Calculated properties

Q: What does DFT-r2SCAN give for tetragonal BaCoIrGe$_{2}$ (I$\bar{4}$m2)?
A: The shear modulus is 43.0 GPa, the Young's modulus is 107 GPa, the Poisson ratio is 0.24, the density is 8.59 g/cm³, the hydrostatic bulk modulus is 64.4 GPa and the universal anisotropy index is 1.1.